First-principles data

OH-bearing amorphous Al2O3 in reconstructed form, with HF added at 5.4 per nm², recoil ejection of AlF2 from the surface, kick along the outward surface normal applied to AlF2 as a unit, 2 Al-O and 1 Al-F surface bonds, Al 1.29 Å beneath the topmost atom, 1.11 nm² supercell, T = 0 K by r2SCAN molecular dynamics (remark: not checked against measurements; may be off, as the trajectory didn't conserve energy well; a learned potential made the glass) => estimated outward translational kinetic energy of emitted AlF3(OH2) far from the surface, given a recoil of 10.2 eV 0.34 eV